Calculated properties

DFT (r2SCAN) gives the (110) surface of SrSnP [P4/nmm] (9.2 Å film) a specific surface energy of 0.4 J m-2.